* α-cristobalite SiO2(101) with 4.9 single silanols per nm², reaction O-Si(SiCl3)Cl2* + glycol → O-Si(SiCl3)Cl(OCH2CH2OH)* + HCl (co-reactant's ligand exchange; following O-H* + Si2Cl6 → O-Si(SiCl3)Cl2* + HCl; the grafted Si is bonded to one O of the surface; SiCl3 = trichlorosilyl), 1.63 nm² cell: r2SCAN+rVV10 (remark: so low a frequency is only rough) lower limit of the transition-state imaginary vibrational frequency 57 cm-1
* reaction Al(C2H5)3* → Al(C2H5)2* + C2H5* on Al-terminated RuAl(100) whose surface already holds 7.4 CO per nm², in-plane cell area 1.07 nm²: harmonic transition-state theory on optB88-vdW//rev-vdW-DF2 (remark: the same calculation in rev-vdW-DF2 missed its lab check on clean surfaces' barriers; the barrier may be too high, as the path starts above the reactants' lowest state; the surface itself rearranges; the layer rearranges into a higher form than its reference, and a lower one may exist; any barrier to entering the layer is left out; an earlier saddle may be higher; may be too fast, as any rise to the separated fragments isn't counted) log10 of the reactive sticking coefficient at 300 °C, neglecting site blocking by the layer -2.7
* HfO2(-111) (monoclinic, hydroxylated, terminal OH 2.3/nm², bridging OH 2.3/nm²), band of the bend of OH bonded to two Hf (the highest in wavenumber of 4 such; one mode per cell) at the reacting site after the step O-H* + SiH3(NSi2H6) → O-SiH3* + disilazane, in-plane cell area of 1.3 nm²: PBEsol (remark: such values missed their lab check in r2SCAN+rVV10; the product may have lower forms) ω_harm 1106 cm-1
* α-GaN, P–F complex (P_N–F_i), total magnetic moment 0 μB for q = +3 and 1 μB for q = +2, metastable configuration at q = +2: r2SCAN (remark: it has rearranged away from the named sites; one charge is never the lowest (negative U); this method missed its lab check) (3+/2+) triple donor level above the valence band 1.75 eV, (3+/2+) triple donor level below the conduction band 0.61 eV
* initially bare Mo(110), then modified (added Br: 10.7 per nm²), recoil ejection of Br from the surface, kick along the outward normal to the Br atom, which has 1 Br-Mo bond to the surface and is outermost, 0.84 nm² cell at 0 K: r2SCAN+rVV10 on r2SCAN geometries (remark: the same calculation in r2SCAN missed its lab check on differences between elements' cohesive energies) E_removal (neutral Br to infinite separation, unrelaxed) 2.77 eV
* amorphous In-Zn oxide (In:Zn = 1:3), O atom (bonded to 1 In and 3 Zn; 3.04 Å from the defect) at interstitial H (charge -1; as H on metal; nearest metals Zn at 1.5 Å, Zn at 1.8 Å, Zn at 2.1 Å, Zn at 2.7 Å and Zn at 3.1 Å): r2SCAN (remark: not checked against measurements; a learned potential made the glass; usually not the lowest form at this charge; without the cell's charged background, about 0.2 eV higher per unit of positive charge; with the core hole its sign may differ) O 1s XPS binding energy shift (initial-state approximation) referenced to the mean of all O sites in the defect-free film 0.09 eV, ΔEB(O 1s, initial state) with respect to the same site in the defect-free cell 0.22 eV
* F-terminated Si0.5Ge0.5(100)-(2×1) with one F per dimer atom, etch step (*Si)SiF3 + *Ge-F → *Si-*Ge + SiF4(g), where the two that stay were already bonded before the step (SiF4 leaving, with a neighbour's F; once the site has reacted with 2 F2), Si site with initial bond lengths Si–F 1.56, 1.58, 1.60 Å and Si–Si 2.33 Å, 2.33 Å bond cleaved, 1.22 nm² cell: transition-state theory on RPBE//r2SCAN+rVV10 (remark: r2SCAN+rVV10 missed its lab check on barriers; one random arrangement of the alloy) common logarithm of the barrier-crossing rate coefficient in s⁻¹ at 25 °C -0.6, common logarithm of the barrier-crossing rate coefficient in s⁻¹ at 250 °C 5.1, common logarithm of the barrier-crossing rate coefficient in s⁻¹ at 600 °C 8.1
* amorphous In-Ga-Zn oxide (In:Ga:Zn = 3:1:2), In atom (bonded to 6 O; to 5 O without the defect; 3.75 Å from the defect) at an O vacancy (charge 0; the missing O was bonded to 4 In; nearest metals In at 2.0 Å, In at 2.1 Å, In at 2.2 Å, In at 2.6 Å and Ga at 3.5 Å): r2SCAN (remark: not checked against measurements; a learned potential made the glass; includes a lasting rearrangement of the glass; with the core hole its sign may differ) In 1s XPS binding energy shift (initial-state approximation) referenced to the mean of all In sites in the defect-free film 0.13 eV, ΔEB(In 1s, initial state) with respect to the same site in the defect-free cell 0.06 eV
* h-BN [P63/mmc], C–vacancy complex (C_B–V_B), at the measured lattice, charge -1, spin 1/2, about Cs symmetry, nucleus: B with 3 N at 1.38 to 1.47 Å, 2.86 Å from the atom with the most spin: HSE06 e²qQ/h for ¹¹B 3.59 MHz, quadrupole asymmetry parameter 0.41, spin-up minus spin-down electron count in the atom's Voronoi cell -0.005 electrons, atomic s spin population ρs (PAW sphere) -0.002 electrons, p-projected spin magnetization within the atom's PAW sphere -0.008 electrons
* 5-atom zinc cluster on an unsupported MoS2 monolayer with one out of 16 upper-layer S atoms missing, unreacted adsorbed state: PBEsol (remark: the same calculation in r2SCAN+rVV10 missed its lab check; the flat form isn't level) E(heaped or upright) − E(flat-lying) -0.47 eV
* SiO2 on 4H-SiC(11-20), Si atom (bonded to 2 O at 1.76 to 1.79 Å, 1 C at 1.81 Å and 1 Si at 2.31 Å; 2.6 Å from the defect's centre; 0.8 Å into the amorphous SiO2 from the interface) at Si on C's site (charge +2; 0.3 Å into the 4H-SiC from the interface) in a stack: PBEsol ΔSCF on HSE06 geometries (remark: atoms' shifts narrowly missed their lab check; one small model of the interface; includes a wider rearrangement of the stack; atoms move off their sites; the frozen core made Si's shifts 12% too large in test molecules; includes this model's interface dipole; not converged with the cell's size) EB(Si 2p) − ⟨EB⟩(Si 2p inside defect-free 4H-SiC) 1.96 eV, initial-state Si 2p CLS vs. the mean line of the defect-free 4H-SiC interior 1.64 eV
* gas-phase abstraction V(N(CH3)2)4 + OH → V(CH3NCH2)(N(CH3)2)3 + H2O: ωB97X-D3(BJ) (remark: a ground state's spin is unsure) Hirshfeld stockholder charge on the first product's vanadium atom 0.36 e
* pristine Ir(111) slab, band of the antisymmetric Si-C stretch of CH3 bonded to Si (mixed with the rock of CH3 bonded to Si; 2 modes per cell) at the reacting site before the step SiMe3* → SiMe2* + Me* (earlier: SiMe3(NMe2) dissociates at its bond to NMe2), in-plane cell area of 1.0 nm²: rev-vdW-DF2 (remark: not checked against measurements) IR intensity per cell with the field normal to the surface 0.2 km/mol
* adsorbed Al(iPr-amd)Cl2 on NiAl(100) with Al termination, iPr-amd: N,N'-diisopropylacetamidinate: rev-vdW-DF2 (remark: this method missed its lab check) binding energy to the surface (negative if bound) -2.64 eV, reaction energy of formation from solid aluminum and the gases CH4, NH3, HCl and H2 0.38 eV
* the aqueous cleavage of the Si-N bond of Si(NHSiH3)F2-NHSiH3 (a cluster model of silicon nitride) by OH⁻ with N(CH3)4⁺, 3 further explicit waters, etchant at 1 mol/L, its parts already together, associative path: ωB97M-V/C-PCM//B3LYP-D4 (remark: this method missed its lab check; ωB97M-V's Si-N barriers are far below those from measured etch rates) Gibbs free energy of activation ΔG‡ at 25 °C for the greatest climb from the reactants or any previously reached minimum 54.2 kJ/mol, decadic logarithm of the Eyring–Polanyi rate per bond in s⁻¹ at 25 °C with the pre-formed etchant complex at 1 mol dm⁻³ 3.3
* Bi on Ru's site in amorphous Ru72B28, mean over sites: RPBE on r2SCAN geometries (remark: not checked against measurements; a learned potential made the glass; some hops differ from the host atom's; sites were chosen for an easy hop of the host's atom) solute–vacancy binding energy for an adjacent Ru vacancy (positive = attraction) 0.91 eV
* ordered Hf0.5Zr0.5O2 [Pc], Sc–Ta complex (Sc_Hf–Ta_Hf), polar orthorhombic phase, Hf and Zr in alternate (001) planes, charge 0, atom: O with 1 Ta at 2.00 Å, 2 Zr at 2.12 to 2.25 Å and 1 Sc at 2.42 Å, 2.0 Å from the defect: r2SCAN ΔSCF (remark: such values missed their lab check) O 1s BE shift referenced to the same crystallographic site in the pristine host 0.13 eV, O 1s core-level binding energy shift relative to the average over O sites in the perfect crystal 0.35 eV, initial-state component of the oxygen 1s XPS chemical shift, referenced to the same crystallographic site in the defect-free host 0.23 eV, final-state contribution to the O 1s core-level shift relative to the same site in the perfect crystal -0.10 eV
* TMSDMA on the clean Ru(10-10) surface, coverage 1.09 per nm², reacted: split into SiC4H12N (on Ru) and CH3 (on Ru), 1 Si-C bond opened: r2SCAN+rVV10 (remark: this method missed its lab check; other products may be lower) reactive adsorption energy from the gas (negative if exothermic) -2.92 eV
* amorphous indium-gallium oxide (1:1 In:Ga), O atom (bonded to 1 In and 2 Ga; 2.84 Å from the defect) at an O vacancy holding one H (charge -1; as H on metal; the missing O was bonded to 3 In and 1 Ga; nearest metals Ga at 1.7 Å, In at 2.0 Å, In at 2.4 Å, In at 2.7 Å and In at 2.9 Å): LAK on r2SCAN geometries (remark: such values missed their lab check; a learned potential made the glass; the structure isn't a minimum in HSE06; it may ionize in a larger cell; metals trap two of the electrons, and in HSE06 such forms are almost never as stable as charge +1) C_Q(¹⁷O) 4.05 MHz
* stepped Si(001)-(2×1) (rebonded SB steps, otherwise clean), reaction Br* + H* → HBr(g) (recombinative desorption) at the two atoms of the upper terrace's last dimer (Si-Br and Si-H), A = 4.73 nm² per surface cell: r2SCAN+rVV10 (remark: other bonds change too; the steps were kept buckled, though a level form with spins is lower in some methods) zero-point energy correction to the reaction energy to the separated products -0.09 eV
* formation of [Ir(C6H5N3)(H2O)5]³⁺ from [Ir(H2O)6]³⁺ and C6H5N3 in water with loss of H2O, ligand, in any protonation state: benzotriazole: r2SCAN-D4/SMD//B3LYP-D4 with 12 explicit outer waters (remark: the same calculation in ωB97M-V/SMD missed its lab check; the method's mean absolute error on like measurements is 2.9 log units) decadic logarithm of the complexation constant at 25 °C 10.4
* monoclinic Ga2O3, Bi dopant on a Ga site (Bi_Ga), Ga_oct site, q = 0: HSE06 shortest Bi–O distance around Bi (×3) 2.23 Å, Bi–O bond-stretching force constant (3 nearest O neighbours) 6.9 eV/Å², distance between Bi and its 4th closest O neighbour 2.31 Å, Bi–O stretching force constant for the 4th nearest O atom 3.7 eV/Å², Bi–O distance (5th to 6th nearest O atoms) 2.36 Å, radial spring constant between bismuth and the 5th to 6th closest oxygen atoms 3.1 eV/Å²
* uncovered (110) surface of TiO2 with the rutile structure, ordered monolayer of the amine C6H7N (R-NH2 → RNH2*, R = phenyl), Γ = 2.61 molecules nm⁻², 1/cell: r2SCAN+rVV10 on rev-vdW-DF2 geometries (remark: not checked against measurements; sensitive to the slab's thickness) monolayer formation energy per molecule from the uncoated substrate and the vapor (negative values favorable) -1.73 eV
* clean h-La2O3(0001) surface, surface O atom (bonded to 4 La; 0.9 Å below the adsorbate-free surface's top heavy atom; one of 3 alike) beside reacted hexafluorobutadiene (split into 3 × F (on La) and C4F3 (on La and O)), surface coverage 0.83 nm⁻²: PBEsol ΔSCF on r2SCAN+rVV10 geometries (remark: its lab check passed, but had no case like this; other products may be lower; a little less sure, as it converged slowly) O 1s BE (vs. E_vac of the adsorbate-free surface, one-point calibration to experiment) 533.49 eV
* MeOH adsorbed on fluorinated α-Al2O3(0001), with 5.1 terminal F and 5.1 bridging F per nm², coverage 0.73 × 10¹⁴ cm⁻², molecular state: r2SCAN+rVV10 (remark: a bond of the surface opens) adsorbate charge state from Bader charge analysis (net charge, electron gain negative) 0.01 e, adsorption-induced change in vacuum level, ΔE_vac -1.16 eV
* Al(CH3)2(NH2) + NH3 → Al(CH3)(NH2)2 + CH4 (gas-phase protonolysis): transition-state theory with Eckart tunneling on ωB97M-V//ωB97X-D3(BJ) (remark: this method missed its lab check on rates) log10 per-collision reaction probability (HPL, 100 °C) -9.0, log10 per-collision reaction probability (HPL, 200 °C) -8.0, log10 per-collision reaction probability (HPL, 300 °C) -7.2, log10 per-collision reaction probability (HPL, 400 °C) -6.7
* bare (10-10) face of beta-Si3N4, Ru atom (bonded to 10 C, and to Si of the surface) of intact adsorbed RuCp2, surface coverage 0.76 nm⁻²: r2SCAN ΔSCF on r2SCAN+rVV10 geometries (remark: not checked against measurements; less sure for a transition metal in a compound) initial-state part of the Ru 3d5/2 shift (relative to Ru bonded to 10 C in gaseous RuCp2) 3.56 eV
* aqueous conversion of [Fe(C6H4O2)(OH)(H2O)2]⁻ (distorted trigonal bipyramidal, quintet, ligand bound by 2 phenolic O) to [Fe(C6H4O2)(OH)]⁻ (trigonal planar, quintet, ligand bound by 2 phenolic O), balanced by liquid water; ligand, in any protonation state: catecholate: PBE0-D3(BJ)/SMD//B3LYP-D4 with no outer waters (remark: not checked against measurements) standard ΔG at 25 °C -0.2 kJ/mol
* antipolar orthorhombic (Pbca) Hf0.5Zr0.5O2 with Ba on 3.12% of the cation sites and compensating vacancies on 1.56% of the O sites, clamped to the polar phase's (111) plane at -2% biaxial strain, in its own lowest orientation, one quasi-random Zr16Hf15BaO63 cell: r2SCAN+rVV10 (remark: not checked against measurements) minimum pseudocubic lattice parameter 4.989 Å, intermediate pseudocubic lattice parameter 5.067 Å, longest edge of the pseudocubic cell 5.224 Å
* bare monoclinic ZrO2(-111) substrate, ordered monolayer of the sulfonic acid C10H5F17O3S (R-SO3H → RSO3* + H*, R = 1H,1H,2H,2H-perfluorodecyl, H* on a surface anion), Γ = 2.25 molecules nm⁻², 1/cell: rev-vdW-DF2 (remark: this kind of calculation missed its lab check) monolayer thickness (top atom of the uncoated surface to top atom of the molecules, excluding H) 10.1 Å
* a-InGaZnO (In:Ga:Zn = 2:1:2), Ga atom (bonded to 4 O; 2.92 Å from the defect) at interstitial H (charge -1; as H on metal; nearest metals Zn at 1.6 Å, Ga at 2.9 Å, In at 3.0 Å, Zn at 3.0 Å and In at 3.5 Å): LAK on r2SCAN geometries (remark: such values missed their lab check; a learned potential made the glass; usually not the lowest form at this charge; the sign means little, as η is near 1) C_Q(⁷¹Ga) -20.3 MHz
* reaction Rh(EtCp)(cod)* → Rh(cyclo[CH2CH2CHCHCH2CHCHCH])(EtCp)* + H* on Rh(111) precovered with 10.2 H per nm², 1.57 nm² cell, cod: 1,5-cyclooctadiene: rev-vdW-DF2 (remark: this method missed its lab check on clean surfaces' barriers) barrier height from the adsorbed reactant to the transition state 0.56 eV, transition-state destabilisation relative to the clean surface, both energies referenced to the gas (positive = less stable) 0.08 eV